First-principles data

tetragonal CsKS(100) surface (P4/nmm), 10.1 Å slab by r²SCAN → EA 0.8 eV
orthorhombic PdF4(100) surface (Fdd2), 13.8 Å slab by r²SCAN → EA 8.8 eV
triclinic CsLiCdO2(010) surface (P-1), 11.2 Å slab by HSE06 → EA 1.7 eV
MgZnS2 (I-42d), (110) surface, 9.8 Å film by TM → EA 3.2 eV